Calculated properties

PBEsol predicts that Li₂TaNbO₆ [No. 12] (+1.2% [100] uniaxial strain) has an energy relative to the unstrained cell of 0.696 meV/atom and a uniaxial stress, positive in tension of 1.931 GPa. rev-vdW-DF2 predicts that Ge₂As₂Te₅ [No. 164] (under biaxial strain of +1.5% in the (0001) plane) has an energy relative to the unstrained cell of 3.313 meV/atom and a mean in-plane stress, positive in tension of 1.245 GPa. PET-OMAD-S (machine-learned potential) predicts that C₃Si [No. 115] (under biaxial strain of -2% in the (001) plane) has an energy relative to the unstrained cell of 12.04 meV/atom and a mean in-plane stress, positive in tension of -12.78 GPa. PBE+D3(BJ) gives In₂Te₃ [No. 44] ([001] axis strained by +3%, remaining dimensions unchanged) an energy relative to the unstrained cell of 3.299 meV/atom and a uniaxial stress, positive in tension of 0.949 GPa. PBEsol predicts that Cu₂GaAlTe₄ [No. 82] (+1% biaxial strain parallel to (001), zero out-of-plane strain) has an energy relative to the unstrained cell of 1.926 meV/atom and a mean in-plane stress, positive in tension of 1.188 GPa. Stillinger-Weber (force field) predicts that wurtzite CdS [No. 186] (under biaxial strain of +0.8% in the (0001) plane) has an energy relative to the unstrained cell of 1.360 meV/atom and a mean in-plane stress, positive in tension of 1.082 GPa. revPBE gives delafossite CuInO2 [R-3m] (-1% biaxial strain in the (0001) plane) an energy relative to the unstrained cell of 1.497 meV/atom and a mean in-plane stress, positive in tension of -1.651 GPa. PBEsol predicts that CaLa₂TiO₆ [No. 14] (+1.5% [010] uniaxial strain) has an energy relative to the unstrained cell of 1.280 meV/atom and a uniaxial stress, positive in tension of 2.213 GPa. PBEsol predicts that BaAg₂TiSe₄ [No. 23] (under biaxial strain of -1% in the (010) plane) has an energy relative to the unstrained cell of 0.865 meV/atom and a mean in-plane stress, positive in tension of -0.504 GPa. PBE gives beta-tridymite SiO₂ [No. 194] (+2.25% shear, axes [0001] and [11̄00]) an energy relative to the unstrained cell of 1.226 meV/atom and a shear stress of 1.020 GPa. MACE-MPA-0 (machine-learned potential) predicts that a two-dimensional (2D) nanosheet of Bi₂InSbTe₆ (ε_biax = +1% in plane) has an energy relative to the unstrained cell of 1.297 meV/atom and a mean in-plane stress, positive in tension of 0.611 N/m. MACE-MPA-0 (machine-learned potential) gives ordered Si₀.₅Ge₀.₂₅Sn₀.₂₅ [No. 8] (+1% [100] uniaxial strain) an energy relative to the unstrained cell of 0.469 meV/atom and a uniaxial stress, positive in tension of 0.624 GPa. PBEsol gives ScNbSi₂ [No. 31] (under biaxial strain of +1.2% in the (010) plane) an energy relative to the unstrained cell of 3.852 meV/atom and a mean in-plane stress, positive in tension of 3.293 GPa. PET-OMat-S (machine-learned potential) gives Ta₄Nb₃C₇ [No. 160] (under biaxial strain of -2% in the (0001) plane) an energy relative to the unstrained cell of 14.97 meV/atom and a mean in-plane stress, positive in tension of -11.08 GPa. MACE-MPA-0 (machine-learned potential) predicts that Ti₂MoCN₂ [No. 164] (+2.4% [11̄00] uniaxial strain) has an energy relative to the unstrained cell of 2.573 meV/atom and a uniaxial stress, positive in tension of 5.019 GPa. CHGNet 0.3.0 (machine-learned potential) gives a sheet of WNbTe4 (+2% biaxial strain in its plane) an energy relative to the unstrained cell of -9.177 meV/atom and a mean in-plane stress, positive in tension of -0.233 N/m.